Calculated properties

[transition-state theory on HSE06-D3(BJ)//r²SCAN+rVV10 with a CCSD(T) cluster correction] α-quartz SiO2(0001) with a geminal silanol density of 9.7 nm⁻², etch step (*O)SiF3 + H2(g) → *OH + SiHF3(g) (H2 breaking the last Si-O back bond; once the site has reacted with 1 HF), 1.44 nm² cell (remark: r2SCAN+rVV10 missed its lab check on barriers): log10 of the rate of crossing the barrier in s⁻¹ (from the gas at 1 Torr, per free site, 25 °C) = -37.4, log10 of the rate of crossing the barrier in s⁻¹ (from the gas at 1 Torr, per free site, 250 °C) = -20.1, log10 of the rate of crossing the barrier in s⁻¹ (from the gas at 1 Torr, per free site, 600 °C) = -10.9
[r2SCAN] cubic Al (space group Fm-3m, cubic), under a constant hydrostatic pressure of 4 GPa, in shear on (111) along [11-2], other stresses relaxed, stress and strain counted from the hydrostatic state (remark: not checked against measurements; in r2SCAN an instability sets in before the peak): ideal shear strength (first peak of the true stress) = 4.70 GPa, engineering shear strain at the peak stress = 17.5 %
[transition-state theory on r²SCAN+rVV10] bare Mo(110) slab, tetrakis(dimethylamido)hafnium adsorbed on a full inhibitor layer of acetylacetone (enol) (bound by Hacac → C5H7O2* + ½ H2; 3.3 per nm²), 1.54 nm² cell (remark: not checked against measurements; with estimated vibrations): Arrhenius activation energy of molecular desorption (250 °C) = 0.65 eV, log10 of the prefactor of molecular desorption in s⁻¹ (250 °C) = 19.1, log10 of the rate constant of molecular desorption in s⁻¹ (150 °C) = 11.3, log10 of the rate constant of molecular desorption in s⁻¹ (250 °C) = 12.8
[PBEsol on HSE06 geometries] monoclinic HfO2 (space group P21/c), Sn on Hf's site, charge -1, spin 1/2, about C1 symmetry, nucleus: O with 2 Hf at 2.01 to 2.10 Å and 1 Sn at 2.06 Å, 2.06 Å from the atom with the most spin (remark: this charge is never the stable one): isotropic ¹⁷O hyperfine coupling a = -57.1 MHz, axial ¹⁷O hyperfine coupling b (A∥ = a + 2b) = -9.21 MHz, quadrupole coupling eQVzz/h of ¹⁷O = -2.00 MHz, net spin on the atom (in its Voronoi cell) = 0.063 electrons
[transition-state theory on r²SCAN+rVV10] bare W(110) slab, reaction [C2H3O2]* + WCl5 → Cl* + [C2H3O2]WCl4* at a full inhibitor layer of acetic acid (bound by AcOH → C2H3O2* + ½ H2; 7.4 per nm²), less one molecule per cell,, 1.48 nm² cell, gas at 10 Pa (remark: not checked against measurements; a structure isn't fully relaxed; an upper limit; each molecule is taken to wait as the bound ion; from a constrained structure, not a true saddle; the adsorbed precursor is ionized, so this holds only at about one per cell; the true top may be higher; with estimated vibrations): Arrhenius activation energy of the reaction from the adsorbed state (400 °C) = 2.21 eV, log10 of the prefactor of the reaction from the adsorbed state in s⁻¹ (400 °C) = 12.6, log10 of the rate constant of the reaction from the adsorbed state in s⁻¹ (400 °C) = -4.0
[RPBE + harmonic transition-state theory on rescaled r²SCAN geometries and vibrations] cubic Cu (space group Fm-3m, cubic), phosphorus interstitial migration (remark: not checked against measurements; most of the impurity would be trapped at vacancies, so a measured diffusivity would be lower): log10 of the diffusivity in m²/s (100 °C) = -14.3, log10 of the diffusivity in m²/s (400 °C) = -11.1, log10 of the diffusivity in m²/s (800 °C) = -9.6, activation energy of diffusion (Arrhenius slope at 400 °C) = 0.53 eV, log10 of the diffusion prefactor D0 in m²/s (400 °C) = -7.1
[HSE06-D3(BJ)//r²SCAN+rVV10] α-Al2O3 (0001), clean surface, etch step Cl2(g) → Cl (on 1 Al) + Cl (on 1 O) (Cl2 breaking its Cl-Cl bond), 1.37 nm² cell (remark: not checked against measurements): adsorption energy before reaction (negative if bound) = -0.57 eV, reaction energy (from the separated reactants to the product) = -0.97 eV
[r²SCAN on r²SCAN+rVV10 geometries] Ru(0001) slab with an ordered (2×2) overlayer of O adatoms in threefold hcp positions (¼ monolayer), intact adsorbed Al(NMe2)3, coverage 0.99 per nm²: work function with the adsorbate = 4.12 eV